LiTl2AsF6 (No. 225) by r2SCAN shifted to the HSE06 gap → energy at which direct absorption first reaches 10 per micrometre 5.39 eV, absorption coefficient at 589 nm from direct transitions 0.00 per μm, ideal solar cell efficiency for a 0.5 μm thick absorber with direct absorption only 0.0 %
cubic double perovskite Cs2KInCl6 by r2SCAN+rVV10 shifted to the HSE06 gap → energy at which direct absorption first reaches 10 per micrometre 6.04 eV, absorption coefficient at 589 nm from direct transitions 0.00 per μm, ideal solar cell efficiency for a 0.5 μm thick absorber with direct absorption only 0.0 %
Cs2MgFe(CN)6 (No. 225) by r2SCAN shifted to the HSE06 gap → energy at which direct absorption first reaches 10 per micrometre 6.19 eV, absorption coefficient at 589 nm from direct transitions 0.00 per μm, ideal solar cell efficiency for a 0.5 μm thick absorber with direct absorption only 0.0 %
Ra2YbTaO6 (No. 225) by r2SCAN shifted to the HSE06 gap → energy at which direct absorption first reaches 10 per micrometre 4.87 eV, absorption coefficient at 589 nm from direct transitions 0.00 per μm, ideal solar cell efficiency for a 0.5 μm thick absorber with direct absorption only 0.0 %
Rb2LiSbBr6 (No. 225) by r2SCAN+rVV10 shifted to the HSE06 gap → energy at which direct absorption first reaches 10 per micrometre 3.53 eV, absorption coefficient at 589 nm from direct transitions 0.00 per μm, ideal solar cell efficiency for a 0.5 μm thick absorber with direct absorption only 1.1 %
YCo4Au3O12 (No. 204) by r2SCAN+U shifted to the HSE06 gap → energy at which direct absorption first reaches 10 per micrometre 3.48 eV, absorption coefficient at 589 nm from direct transitions 0.00 per μm, ideal solar cell efficiency for a 0.5 μm thick absorber with direct absorption only 5.3 %
Na6MgBr6Cl2 (No. 225) by r2SCAN+rVV10 shifted to the HSE06 gap → energy at which direct absorption first reaches 10 per micrometre 6.47 eV, absorption coefficient at 589 nm from direct transitions 0.00 per μm, ideal solar cell efficiency for a 0.5 μm thick absorber with direct absorption only 0.0 %
Ca3Al2Ge3O12 (No. 230) by r2SCAN shifted to the HSE06 gap → energy at which direct absorption first reaches 10 per micrometre 6.59 eV, absorption coefficient at 589 nm from direct transitions 0.00 per μm, ideal solar cell efficiency for a 0.5 μm thick absorber with direct absorption only 0.0 %
K2CdMnCl6 (No. 225) by r2SCAN+U+rVV10 shifted to the HSE06 gap → energy at which direct absorption first reaches 10 per micrometre 5.08 eV, absorption coefficient at 589 nm from direct transitions 0.00 per μm, ideal solar cell efficiency for a 0.5 μm thick absorber with direct absorption only 0.1 %
Na6O(AsO4)Br (No. 216) by r2SCAN shifted to the HSE06 gap → energy at which direct absorption first reaches 10 per micrometre 6.01 eV, absorption coefficient at 589 nm from direct transitions 0.00 per μm, ideal solar cell efficiency for a 0.5 μm thick absorber with direct absorption only 0.7 %
CsH (No. 221) by r2SCAN+rVV10 shifted to the HSE06 gap → energy at which direct absorption first reaches 10 per micrometre 4.04 eV, absorption coefficient at 589 nm from direct transitions 0.00 per μm, ideal solar cell efficiency for a 0.5 μm thick absorber with direct absorption only 0.7 %
Cs2KVBr6 (Fm-3m) by r2SCAN+U+rVV10 shifted to the HSE06 gap → energy at which direct absorption first reaches 10 per micrometre 4.78 eV, absorption coefficient at 589 nm from direct transitions 0.00 per μm, ideal solar cell efficiency for a 0.5 μm thick absorber with direct absorption only 3.9 %
Fr2AgGaF6 (No. 225) by r2SCAN shifted to the HSE06 gap → energy at which direct absorption first reaches 10 per micrometre 7.71 eV, absorption coefficient at 589 nm from direct transitions 0.00 per μm, ideal solar cell efficiency for a 0.5 μm thick absorber with direct absorption only 0.0 %
CsRbAs2P (No. 69) by r2SCAN+rVV10 shifted to the HSE06 gap → energy at which direct absorption first reaches 10 per micrometre 1.70 eV, ideal solar cell efficiency for a 0.5 μm thick absorber with direct absorption only 23.9 %
SnF3 (Fm-3m) by r2SCAN shifted to the HSE06 gap → energy at which direct absorption first reaches 10 per micrometre 4.70 eV, absorption coefficient at 589 nm from direct transitions 0.00 per μm, ideal solar cell efficiency for a 0.5 μm thick absorber with direct absorption only 0.0 %
Tl4AcNp3O12 (Im-3m) by r2SCAN shifted to the HSE06 gap → energy at which direct absorption first reaches 10 per micrometre 3.15 eV, absorption coefficient at 589 nm from direct transitions 0.00 per μm, ideal solar cell efficiency for a 0.5 μm thick absorber with direct absorption only 4.9 %
NiTiF6 (Fm-3m) by r2SCAN+U shifted to the HSE06 gap → energy at which direct absorption first reaches 10 per micrometre 5.26 eV, absorption coefficient at 589 nm from direct transitions 0.00 per μm, ideal solar cell efficiency for a 0.5 μm thick absorber with direct absorption only 0.0 %
NH4BPO4F (No. 198) by r2SCAN shifted to the HSE06 gap → energy at which direct absorption first reaches 10 per micrometre 9.45 eV, absorption coefficient at 589 nm from direct transitions 0.00 per μm, ideal solar cell efficiency for a 0.5 μm thick absorber with direct absorption only 0.0 %
Mg4P6N12S (No. 217) by r2SCAN shifted to the HSE06 gap → energy at which direct absorption first reaches 10 per micrometre 7.19 eV, absorption coefficient at 589 nm from direct transitions 0.00 per μm, ideal solar cell efficiency for a 0.5 μm thick absorber with direct absorption only 0.0 %
C4N5S3 (No. 2) by r2SCAN+rVV10 shifted to the HSE06 gap → energy at which direct absorption first reaches 10 per micrometre 1.31 eV, ideal solar cell efficiency for a 0.5 μm thick absorber with direct absorption only 23.2 %
Cs4Mn3SnCl12 (No. 229) by r2SCAN+U+rVV10 shifted to the HSE06 gap → energy at which direct absorption first reaches 10 per micrometre 4.32 eV, absorption coefficient at 589 nm from direct transitions 0.00 per μm, ideal solar cell efficiency for a 0.5 μm thick absorber with direct absorption only 0.1 %
ceria (CeO2) (No. 225) by r2SCAN shifted to the HSE06 gap → energy at which direct absorption first reaches 10 per micrometre 3.82 eV, absorption coefficient at 589 nm from direct transitions 0.00 per μm, ideal solar cell efficiency for a 0.5 μm thick absorber with direct absorption only 0.6 %
SrPaF6 (No. 225) by r2SCAN shifted to the HSE06 gap → energy at which direct absorption first reaches 10 per micrometre 5.35 eV, absorption coefficient at 589 nm from direct transitions 0.00 per μm, ideal solar cell efficiency for a 0.5 μm thick absorber with direct absorption only 0.0 %
Sr3NiRhO6 (No. 167) by r2SCAN+U shifted to the HSE06 gap → energy at which direct absorption first reaches 10 per micrometre 1.55 eV, ideal solar cell efficiency for a 0.5 μm thick absorber with direct absorption only 23.8 %